DFT-PBEsol run on hexagonal N2TaW [P-6, no. 174] finished: E_form = -0.81 eV per atom
DFT-HSE06 run on trigonal AlGa3N3P [P3m1, no. 156] finished: E_form = -0.43 eV per atom
DFT-PBEsol run on HfZn3 [P63/mmc] finished: E_form = -0.22 eV per atom
WC run on Hg4SSe2Te [P-4m2] (remark: doubtful: it includes the strain energy of another functional's geometry) finished: E_form = -0.19 eV per atom
DFT-HSE06 run on rhombohedral AgBaGaPd [R3m, no. 160] finished: E_form = -0.54 eV per atom
DFT-r2SCAN run on tetragonal BaPdTe2 [I-4m2, no. 119] finished: E_form = -1.12 eV per atom
SCAN+rVV10 run on cubic IrSc2Zn [Fm-3m, no. 225] finished: E_form = -0.86 eV per atom
r²SCAN+D3(BJ)-ATM run on hexagonal C2NbSiTi2 [P-6m2, no. 187] finished: E_form = -0.88 eV per atom
WC run on cubic IrV [Pm-3m, no. 221] finished: E_form = -0.21 eV per atom
r²SCAN+D3(BJ)-ATM run on monoclinic CsLiS2Sn [C2/m, no. 12] (remark: doubtful: it includes the strain energy of another functional's geometry) finished: E_form = -1.18 eV per atom
SevenNet-0 (machine-learned potential) run on tetragonal AcHKP [P4/nmm, no. 129] finished: E_form = -0.66 eV per atom
DFT-PBEsol run on tetragonal ordered NaAl0.5Ga0.5Te2 [I-42m, no. 121] finished: E_form = -0.61 eV per atom